Simulation summary

Compound, Space group, Theory, Result
Ti4W2Ge3C3, C2/c, DFT (r2SCAN), average Bader charge of Ti 1.52 e; average Bader charge of W 1.03 e; average Bader charge of Ge -0.86 e; average Bader charge of C -1.86 e
BaTaS3, Pm-3m, DFT (r2SCAN), average Bader charge of Ba 1.55 e; average Bader charge of Ta 2.04 e; average Bader charge of S -1.20 e
yttrium zinc germanide Y6Zn5Ge, Cmmm, DFT (r2SCAN), average Bader charge of Y 1.49 e; average Bader charge of Zn -1.39 e; average Bader charge of Ge -1.97 e
chromium iron phosphide CrFeP2, Pmc21, DFT (r2SCAN), average Bader charge of Cr 0.91 e; average Bader charge of Fe 0.44 e; average Bader charge of P -0.67 e
La2IrPtIn4 intermetallic, Amm2, DFT (r2SCAN), average Bader charge of La 1.46 e; average Bader charge of Ir -1.58 e; average Bader charge of Pt -1.58 e; average Bader charge of In 0.06 e
SrScHfPt2 intermetallic, I-4m2, DFT (r2SCAN), average Bader charge of Sr 1.36 e; average Bader charge of Sc 1.51 e; average Bader charge of Hf 1.43 e; average Bader charge of Pt -2.15 e
C4H6N11NaO2, C2/c, r2SCAN+rVV10, average Bader charge of Na 0.91 e; average Bader charge of C 1.30 e; average Bader charge of O -1.26 e; average Bader charge of N -0.59 e; average Bader charge of H 0.48 e
Sc4Ru2Zn intermetallic, R-3m, DFT (r2SCAN), average Bader charge of Sc 1.41 e; average Bader charge of Ru -2.41 e; average Bader charge of Zn -0.80 e
potassium thallium rhodium fluoride KTl2Rh3F12, R-3m, DFT (r2SCAN), average Bader charge of K 0.91 e; average Bader charge of Tl 0.92 e; average Bader charge of Rh 1.69 e; average Bader charge of F -0.65 e
Pd3Au2 intermetallic, P21/m, DFT (r2SCAN), average Bader charge of Pd 0.07 e; average Bader charge of Au -0.10 e
Ca2CuAg intermetallic, Amm2, DFT (r2SCAN), average Bader charge of Ca 1.33 e; average Bader charge of Cu -1.22 e; average Bader charge of Ag -1.43 e
BaSeCl, Immm, r2SCAN+rVV10, average Bader charge of Ba 1.53 e; average Bader charge of Se -0.72 e; average Bader charge of Cl -0.81 e
Ti4InC2, R-3m, DFT (r2SCAN), average Bader charge of Ti 1.27 e; average Bader charge of In -0.84 e; average Bader charge of C -2.11 e
Sr4Fe3RuO12, P4/mmm, r2SCAN+U, average Bader charge of Sr 1.64 e; average Bader charge of Fe 1.96 e; average Bader charge of Ru 2.15 e; average Bader charge of O -1.21 e
Y2RuCu, P4/mmm, DFT (r2SCAN), average Bader charge of Y 1.51 e; average Bader charge of Ru -1.79 e; average Bader charge of Cu -1.24 e
strontium yttrium copper telluride SrYCuTe3, Pnma, r2SCAN+rVV10, average Bader charge of Sr 1.49 e; average Bader charge of Y 1.85 e; average Bader charge of Cu 0.14 e; average Bader charge of Te -1.16 e